[DFT (PBEsol)] ordered Ta0.8Nb0.2C (R-3m), silicon-for-carbon substitution (Si_C) (site 2 of 3), substitution level 1/20: unit cell dimension a = 3.169 Å, lattice parameter c = 38.81 Å, average distance from the dopant site to its 6 nearest neighbors = 2.412 Å, ΔV_atom/V_atom = 2.528 %
[DFT (PBE)] ordered Hf0.5Zr0.5GeO4 (I-4), bismuth-for-germanium substitution (Bi_Ge) (site 2 of 2), substitution level 1/4: unit cell dimension a = 5.028 Å, lattice parameter c = 10.73 Å, average distance from the dopant site to its 4 nearest neighbors = 2.122 Å, ΔV_atom/V_atom = 5.698 %
[DFT (PBEsol)] PbSi3CGe3 (Cm): unit cell dimension a = 7.759 Å, b = 7.658 Å, lattice parameter c = 6.533 Å, mass per unit volume = 5.452 g/cm3, average nearest-neighbor distance = 2.151 Å, conventional-cell β = 125.1 °
[DFT (PBEsol)] AlN (Fm-3m): unit cell dimension a = 4.044 Å, mass per unit volume = 4.118 g/cm3, average nearest-neighbor distance = 2.022 Å, minimum distance between any two atoms = 2.022 Å; vs experimental value: a = 4.045 Å (rock-salt (B1), X-ray powder diffraction); AlN (P63mc): density 3.255 g/cm³ (ceramic, 98-99.8% purity)